DFT results

Formula & System & Theory & Remark & Result \\
\hline
H-terminated Si(111) (one H per surface Si atom) & etch step (*Si)3Si• + COF2(g) → (*Si)3SiF + COF(g) (the dangling bond taking F from COF2), 1.15 nm² cell & transition-state theory on rev-vdW-DF2//r2SCAN+rVV10 & r2SCAN+rVV10 missed its lab check on barriers; a lower path may exist; semilocal DFT tends to lower or remove radicals' barriers & log10 of the rate of crossing the barrier in s⁻¹ (from the gas at 1 Torr, per free site, 25 °C) -8.7; log10 of the rate of crossing the barrier in s⁻¹ (from the gas at 1 Torr, per free site, 250 °C) -3.7; log10 of the rate of crossing the barrier in s⁻¹ (from the gas at 1 Torr, per free site, 600 °C) -0.8; log10 of the rate constant of crossing the barrier in s⁻¹ (from the adsorbed state, 25 °C) -0.8; log10 of the rate constant of crossing the barrier in s⁻¹ (from the adsorbed state, 250 °C) 5.1 \\
clean GaN(0001) with a 2×2 Ga-adatom reconstruction & reaction CH4(g) → CH3* + H* (dissociative adsorption; CH3 goes to the Ga rest atom and H to the Ga adatom) at an adatom and the nearest rest atom (bare Ga and bare Ga), 1.05 nm² cell & transition-state theory on rev-vdW-DF2//r2SCAN+rVV10 & r2SCAN+rVV10 missed its lab check on barriers & log10 of the rate of crossing the barrier in s⁻¹ (from the gas at 1 Torr, per free site, 700 °C) -1.7; log10 of the rate of crossing the barrier in s⁻¹ (from the gas at 1 Torr, per free site, 900 °C) -0.8; log10 of the rate of crossing the barrier in s⁻¹ (from the gas at 1 Torr, per free site, 1100 °C) -0.1 \\
β-Si$_3$N$_4$ (0001) surface with NH$_2$ and NH densities of 6.0 and 6.0 nm⁻², respectively & reaction N-SiH2(NEt2)* + NH3 → N-SiH2(NH2)* + HNEt2 (co-reactant's ligand exchange; following N-H* + SiH2(NEt2)2 → N-SiH2(NEt2)* + HNEt2; the grafted Si is bonded to one NH of the surface), 1.50 nm² cell & transition-state theory on rev-vdW-DF2//r2SCAN+rVV10 & r2SCAN+rVV10 missed its lab check on barriers & log10 of the rate of crossing the barrier in s⁻¹ (from the gas at 1 Torr, per free site, 100 °C) -12.2; log10 of the rate of crossing the barrier in s⁻¹ (from the gas at 1 Torr, per free site, 200 °C) -9.2; log10 of the rate of crossing the barrier in s⁻¹ (from the gas at 1 Torr, per free site, 300 °C) -7.3; log10 of the rate of crossing the barrier in s⁻¹ (from the gas at 1 Torr, per free site, 400 °C) -5.9; log10 of the rate constant of crossing the barrier in s⁻¹ (from the adsorbed state, 100 °C) -4.3; log10 of the rate constant of crossing the barrier in s⁻¹ (from the adsorbed state, 200 °C) -0.9 \\
clean Si(001) 2×1 surface terminated by two atomic layers of Ge & reaction SiH4(g) → SiH3* + H* (dissociative adsorption) at the two atoms of one dimer (bare Ge and bare Ge), 2.36 nm² cell & transition-state theory on r2SCAN+rVV10 & this method missed its lab check on barriers & log10 of the rate of crossing the barrier in s⁻¹ (from the gas at 1 Torr, per free site, 400 °C) 0.8; log10 of the rate of crossing the barrier in s⁻¹ (from the gas at 1 Torr, per free site, 600 °C) 1.4; log10 of the rate of crossing the barrier in s⁻¹ (from the gas at 1 Torr, per free site, 800 °C) 1.8; log10 of the rate of crossing the barrier in s⁻¹ (from the gas at 1 Torr, per free site, 1000 °C) 2.2; log10 of the rate constant of crossing the barrier in s⁻¹ (from the adsorbed state, 400 °C) 7.5; log10 of the rate constant of crossing the barrier in s⁻¹ (from the adsorbed state, 600 °C) 8.5 \\